{"compound": "IrO2 (iridium dioxide)", "space_group": "P42/mnm, No. 136", "system": "vacancy-mediated Ga diffusion, Ir-site substitutional–vacancy pair, vacancy also on the Ir site", "method": "DFT (r2SCAN)", "remark": "not checked against measurements", "binding energy of the solute–vacancy pair (positive values mean binding) [eV]": 0.00}